DFT results

With HSE06-D3(BJ)//r²SCAN+rVV10, we obtain for the reaction H(g) + CH3* → CH4(g) (abstraction by a radical) at a surface Si atom on 4H-SiC(11-20) with H on all other sites (a neighbouring C bears H, 1.07 nm² cell) (remark: r2SCAN+rVV10 missed its lab check on barriers) an energy barrier measured from the adsorbed state of 0.91 eV, an apparent activation energy (TS relative to the separated reactants) of 0.90 eV, a reverse reaction barrier relative to the adsorbed product state of 1.96 eV and an overall energy barrier including desorption (largest rise from any state to a later one) of 0.91 eV. With r²SCAN with half a core hole, we obtain for an O atom (neighbours Ga at 1.85 Å (which has 4 O), Ga at 1.88 Å (4 O), Ga at 1.89 Å (4 O)) in InGaZnO4 quenched into the amorphous state at 3 K ps⁻¹ (defect-free, quenched sample 5, 1 eV broadening, energy scale calibrated to ZnO's measured peak) (remark: not checked against measurements; a learned potential made the glass) a σ_peak of the O K-edge absorption (single peak) of 1.33 Mb. Calculations on SiH3CH3 adsorbed on Si-terminated tetragonal WSi2(112) precovered with 4.8 CH3 per nm² (1.24 nm² cell) with rev-vdW-DF2 (remark: this method missed its lab check on clean surfaces) yield an E_ads (negative if bound) of -0.22 eV and a change in adsorption energy relative to the clean surface (positive = weaker binding) of 0.09 eV. With RPBE//r²SCAN+rVV10, we obtain for the ligand transfer F* + TiCl4 → Cl* + TiFCl3, which hands Cl to a top Ga atom (originally bonded to 3 F and 2 O; already with 2 Cl in place of as many F) on fluorinated β-Ga2O3(010), θ(F) = 11.6 nm⁻² (1.37 nm² cell) (remark: not checked against measurements; the surface is metastable, as it has a lower form) an energy of the deepest well located, relative to the separated reactants of -0.20 eV. With RPBE, we obtain for diffusion of the pair of substitutional S and a vacancy on Cu sites along the (211) twin boundary in θ-CuAl2 (remark: not checked against measurements; the defect's lowest form includes an antisite, and might come apart; a path might leave an antisite behind; a lower path may exist) a migration energy along [01-1] of 1.17 eV, an Ea for in-plane migration perpendicular to [01-1] of 1.17 eV, a minimum migration barrier over directions, relative to the bulk value of 0.11 eV and a migration barrier in the easiest direction minus the bulk's, plus the segregation energy of -0.62 eV. Calculations on the reaction Al(CH2CHCH2)(N(CH3)2)2* → Al(N(CH3)2)2* + CH2CHCH2* on Al-terminated Ni2Al3(10-11) with r²SCAN+rVV10//rev-vdW-DF2 (remark: this method puts whole depositions too far uphill) yield a reaction energy at infinite separation of the adsorbed species of -0.37 eV. With TASK, we obtain for V_Ge near the SiO2/Si0.5Ge0.5(001) interface with Si0.5Ge0.5 coherently strained to Si (9.1 Å into the Si0.5Ge0.5 from interface 2, at a site bonded to 2 Ge + 2 Si) (remark: one site in one model; one charge is only metastable; a nearby site is lower; a lower state of another sort isn't counted; not converged with the cell's size; the same calculation in HSE06 missed its lab check) an ε(-2/-3) − E_VBM, Si0.5Ge0.5 of 1.13 eV. With LAK on r²SCAN geometries, we obtain for heavily germanium-doped BP (F-43m, 2.7×10²¹ dopant atoms/cm³ on 6.25% of the phosphorus sites) (periodic array of neutral dopants, at the undoped r2SCAN lattice, no spin-orbit coupling) (remark: the same calculation in HSE06 missed its lab check) a m*h,opt of 0.462 m_0 and an unscreened plasma energy ħω_p of 2.83 eV. Calculations on an O atom (bonded to 4 In; 3.14 Å from the defect) at an O vacancy (charge 0; the missing O was bonded to 2 In and 1 Zn; nearest metals Zn at 1.7 Å, In at 2.1 Å, In at 2.5 Å, Zn at 2.7 Å and In at 3.0 Å) in amorphous In-Zn oxide (In:Zn = 5:1) with LAK on r²SCAN geometries (remark: such values missed their lab check; a learned potential made the glass; it may ionize in a larger cell) yield an oxygen-17 quadrupolar coupling C_Q of 3.33 MHz. Calculations on an ordered monolayer of the thiol C7H8S (R-SH → RS* + ½ H2, R = benzyl) on unmodified rhodium (111) (4.6 molecules per nm², 2 per cell) with r²SCAN+rVV10 on rev-vdW-DF2 geometries (remark: this kind of calculation missed its lab check; such changes were mostly too negative) yield a work function shift relative to the uncoated surface of -1.56 eV. Calculations on an In atom (bonded to 5 O; 3.48 Å from the defect) at interstitial H (charge -1; as a hydroxyl; nearest metals Zn at 2.3 Å, Ga at 2.3 Å, In at 2.5 Å, Ga at 2.8 Å and Ga at 3.0 Å) in amorphous phase of In-Ga-Zn-O with 1:4:1 cation stoichiometry with r2SCAN (remark: such values missed their lab check, which had only other elements; a learned potential made the glass; metals trap two of the electrons, and in HSE06 such forms are almost never as stable as charge +1; the sign means little, as η is near 1) yield a ¹¹⁵In nuclear quadrupole coupling constant (C_Q) of -125 MHz and a quadrupole asymmetry parameter η of 0.90. With transition-state theory with Eckart tunneling on PW6B95-D3(BJ)//ωB97X-D3(BJ), we obtain for the protonolysis reaction Sn(CH3)2(OH)2(g) + H2O(g) → Sn(CH3)(OH)3(g) + CH4(g) (remark: the same calculation in ωB97M-V missed its lab check on rates) a log₁₀ of the second-order rate constant (cm³ molecule⁻¹ s⁻¹) in the infinite-pressure limit at 100 °C of -31.6, a log₁₀ of the second-order rate constant (cm³ molecule⁻¹ s⁻¹) in the infinite-pressure limit at 200 °C of -28.0, a log₁₀ of the second-order rate constant (cm³ molecule⁻¹ s⁻¹) in the infinite-pressure limit at 300 °C of -25.6 and a log₁₀ of the second-order rate constant (cm³ molecule⁻¹ s⁻¹) in the infinite-pressure limit at 400 °C of -23.8. Calculations on a surface O atom (bonded to H, and to Hf of the adsorbate; donating an H bond to Cl; level with the adsorbate-free surface's top heavy atom) beside reacted HfCl4 (split into Cl3HHfO (with OH from the slab, on O) and Cl (on Ge)) on dimerized Ge(100) (2×1) fully covered by OH/H pairs, one per dimer, with the OH groups in line along one side of the row (coverage 0.78 per nm²) with r²SCAN+rVV10 (remark: other products may be lower) yield an interatomic distance between bonded O and H atoms of 0.97 Å, an oxygen–hafnium bond distance to the adsorbate of 1.91 Å and a H···Cl distance of the donated hydrogen bond of 2.26 Å. With PBEsol on r²SCAN geometries, we obtain for vacancy-assisted Bi migration in Al3 Ru2 (I4/mmm) (on Al's site, paired with a vacancy of Al) (remark: the same calculation in r2SCAN missed its lab check; an upper bound) a Q at fixed vacancy concentration of 0.95 eV. With PBEsol on rescaled r²SCAN geometries, we obtain for the Al-Mo complex formed by replacing two Cu atoms with one Al and one Mo in Cu (Fm-3m) (108-site supercell) (remark: the same calculation in r2SCAN missed its lab check on indium's pairs in Cu and Ag) a binding energy of the lowest-energy configuration found (positive = attractive) of 0.066 eV. With HSE06 on r²SCAN geometries, we obtain for a Ga atom (bonded to 4 O; 1.75 Å from the defect) at an O vacancy (charge +2; the missing O was bonded to 1 In and 2 Ga; nearest metals Ga at 1.7 Å, Ga at 2.3 Å, In at 2.5 Å, Ga at 3.0 Å and Ga at 3.2 Å) in amorphous oxide of In and Ga in the atomic ratio 1:5 (remark: such values missed their lab check; a learned potential made the glass) a C_Q(⁷¹Ga) of 11.5 MHz.